## MgI2/HfS2 heterobilayer
HSE06 with r2SCAN's spin-orbit shift results
calculated band gap of the bottom layer: 2.01 eV
calculated band gap of the top layer: 4.25 eV

## Pt(100) on NbGa3(001), coincidence cell 3
r2SCAN+rVV10 results
interface separation energy: 5.27 J/m2
minimum distance across the interface d_min: 2.64 Å
work function difference (film minus the substrate): 1.47 eV

## Ge/Ge0.96875Sn0.03125 on Si0.75Ge0.25(001)
HSE06 + SOC results
conduction band lineup (second layer measured from the first layer): -0.0221 eV
valence band lineup (first layer measured from the second layer): -0.0684 eV
calculated band gap of the first layer: 0.583 eV
calculated band gap of the second layer: 0.493 eV

## P42/mnm TaO2(100) on Ia-3 Dy2O3(110)
r2SCAN+rVV10 with HSE06 band edges results
remark: this method failed a lab check: a barrier's change between two metals on one substrate; 4f levels left out
electron barrier height: 1.69 eV
hole barrier height: 3.80 eV

## Fm-3m TiN(100) on Fm-3m HgF2(100)
r2SCAN+rVV10 results
remark: this method failed a lab check: work of separation
interface separation energy: 2.74 J/m2

## L12 YAl3
r2SCAN results
volume per atom: 19 Å³/atom

## Nb2C (P4_2/mnm, #136)
r2SCAN results
formation energy from the elements: -0.5 eV/atom
experiment: Nb2C (Co2N type): formation enthalpy -44.5 kcal/mol (298 K)

## F-43m InAs(110) on Ia-3 Tm2O3(110)
r2SCAN+rVV10 results
interface separation energy: 0.645 J/m2
minimum distance across the interface d_min: 2.16 Å
interfacial dipole: 1.48 eV